Computed values

Formula & Symmetry & System & Functional & Elastic Debye temperature [K] \\
\hline
YRu$_{2}$Hg$_{3}$ & #191 & fixed YRu$_{2}$Zn$_{3}$ cell & GGA-PBEsol & 325.1 \\
VNi$_{5}$ & #12 & - & GGA-PBEsol & 519.7 \\
Al$_{2}$Ge$_{2}$O$_{7}$ & #12 & P = 9 GPa & GGA-PBEsol & 644.0 \\
CsRbBr2F4 & R-3m & - & GGA-PBEsol & 140.2 \\